DFT results

NbP$_{2}$(0 0 1) surface in C2/m, a half layer of P termination above P and, on the other side, a half layer of P termination above Nb / r2SCAN meta-GGA / mean surface energy: 1.71 J/m² / mean tensile surface stress averaged over directions: 2.0 N/m
Pt5ZnP in P4/mmm, (101) surface, ending in Pt over Pt and ZnP and, on the other side, ending in Pt over Pt and Pt / r2SCAN meta-GGA / mean surface energy: 1.87 J/m² / mean tensile surface stress averaged over directions: 1.7 N/m
TmNiC$_{2}$(1 0 0) surface in Amm2, Tm termination above NiC$_{2}$ and, on the other side, NiC$_{2}$ termination above Tm / r2SCAN meta-GGA / mean surface energy: 1.97 J/m² / mean tensile surface stress averaged over directions: 0.6 N/m
kagome FeSn(10$\bar{1}$1) surface in P6/mmm, Sn termination above FeSn and, on the other side, 2 Fe termination above Sn / r2SCAN meta-GGA / mean surface energy: 1.25 J/m² / mean tensile surface stress averaged over directions: 1.1 N/m
Ti$_{2}$MoSn(0 0 1) surface in P4/mmm, Ti termination above Mo and, on the other side, Sn termination above Ti / r2SCAN meta-GGA / mean surface energy: 1.67 J/m² / mean tensile surface stress averaged over directions: 3.7 N/m
Cu$_{2}$HgGeSe$_{2}$S$_{2}$(1 1 0) surface in C2, Hg termination above Se and, on the other side, S termination above Cu / r2SCAN meta-GGA / mean surface energy: 0.51 J/m² / mean tensile surface stress averaged over directions: 0.8 N/m
perovskite LiNiH$_{3}$(1 0 0) surface, LiH termination above NiH$_{2}$ and, on the other side, NiH$_{2}$ termination above LiH / r2SCAN meta-GGA / mean surface energy: 0.98 J/m² / mean tensile surface stress averaged over directions: 0.6 N/m
Sc2RuAu in P4/mmm, (101) surface, ending in Ru over Sc and, on the other side, ending in Sc over Au / r2SCAN meta-GGA / mean surface energy: 1.76 J/m² / mean tensile surface stress averaged over directions: 0.6 N/m
Ba$_{3}$LaB$_{24}$(0 0 1) surface in P4/mmm, Ba termination above B, 4 B, B, Ba, B, 4 B, B and Ba and, on the other side, B termination above 4 B, B and La / r2SCAN meta-GGA / mean surface energy: 2.31 J/m² / mean tensile surface stress averaged over directions: -0.8 N/m
EuPd$_{2}$Si$_{2}$(0 0 1) surface in I4/mmm, Eu termination above Si and, on the other side, Si termination above 2 Pd / r2SCAN meta-GGA / mean surface energy: 1.38 J/m² / mean tensile surface stress averaged over directions: 0.3 N/m
Cu$_{2}$TiS$_{4}$(0 0 1) surface in Imma, 2 S termination above 2 Cu and, on the other side, Cu termination above 2 S / r2SCAN meta-GGA / mean surface energy: 0.41 J/m² / mean tensile surface stress averaged over directions: -0.1 N/m
Ti$_{3}$O$_{5}$(0 0 1) surface in C2/m, a half layer of TiO termination above O / r2SCAN meta-GGA / mean surface energy: 1.02 J/m² / mean tensile surface stress averaged over directions: 1.0 N/m
B2 FeRh in Pm-3m, (100) surface, ending in Fe over Rh and, on the other side, ending in Rh over Fe / r2SCAN meta-GGA / mean surface energy: 2.50 J/m² / mean tensile surface stress averaged over directions: 1.5 N/m
Cu3Au-type Pt$_{3}$In(1 0 0) surface, PtIn termination above 2 Pt and, on the other side, 2 Pt termination above PtIn / r2SCAN meta-GGA / mean surface energy: 1.70 J/m² / mean tensile surface stress averaged over directions: 2.1 N/m
ScRh$_{2}$Ge(0 0 1) surface in I4/mmm, 2 Rh termination above ScGe and, on the other side, ScGe termination above 2 Rh / r2SCAN meta-GGA / mean surface energy: 1.87 J/m² / mean tensile surface stress averaged over directions: 1.3 N/m
Mg$_{2}$CrRh$_{5}$B$_{2}$(1 1 0) surface in P4/mbm, 2 Cr termination above MgRh$_{2}$ and, on the other side, MgRh$_{2}$ termination above B / r2SCAN meta-GGA / mean surface energy: 2.04 J/m² / mean tensile surface stress averaged over directions: 2.4 N/m